{"compound": "YSc3Se6", "space_group": "P21/m", "system": "F on Se's site, site 2e at 0.45 0.25 0.11, in the growth that favours it most", "method": "r2SCAN with HSE06 band edges", "formation energy with Fermi level at valence band top (charge +1) [eV]": -0.60, "formation energy with Fermi level at valence band top (charge 0) [eV]": 0.54}
{"compound": "BaSi4O9", "space_group": "P-6c2, #188", "system": "silicon vacancy defect, 6k site at (0.45, 0.03, 0.25), growth conditions most favorable to the defect", "method": "r2SCAN with HSE06 band edges", "formation energy with Fermi level at valence band top (charge +2) [eV]": 3.12, "formation energy with Fermi level at valence band top (charge +1) [eV]": 4.29, "formation energy with Fermi level at valence band top (charge 0) [eV]": 5.61, "formation energy with Fermi level at valence band top (charge -1) [eV]": 7.81, "formation energy with Fermi level at valence band top (charge -2) [eV]": 10.84, "formation energy with Fermi level at valence band top (charge -3) [eV]": 14.54}
{"compound": "delafossite copper indium oxide", "system": "(01-12) slab, O-terminated, with CuIn beneath", "method": "r²SCAN", "tensile surface stress averaged over directions [N/m]": 1.2}
{"compound": "lithium hexafluorohafnate", "space_group": "P-31m, #162", "system": "fluorine interstitial", "method": "HSE06", "transition level above valence band (+1/0) [eV]": 1.40, "transition level below conduction band (+1/0) [eV]": 8.50, "transition level above valence band (0/-1) [eV]": 2.66, "transition level below conduction band (0/-1) [eV]": 7.24}